SnPbTe2 (P4/mmm)
functional: optB88-vdW
energy of mixing from PbTe and SnTe in the Fm-3m structure: 2.973 meV/atom